DFT (r2SCAN) run on an N vacancy with added H near the interface of Al2O3 on GaN(0001), 0.9 Å into the GaN from interface 2, the N face, (000-1), of GaN against Al2O3 (remark: one site in one model; shallow levels aren't counted; the passivant doesn't stay bonded at the defect) finished: preferred charge state in the p-type limit (Fermi level at the GaN VBM) = 4 e, q (E_F at GaN CBM) = 0.00 e
hybrid DFT (HSE06) run on N vacancy close to the GaN(0001)/Al2SiO5 interface, 3.5 Å inside GaN from its N-polar (000-1) interface with Al2SiO5 (interface 2), bonded to 4 Ga (remark: one site in one model; shallow levels aren't counted) finished: preferred charge state in the p-type limit (Fermi level at the GaN VBM) = 3 e, q (E_F at GaN CBM) = 1 e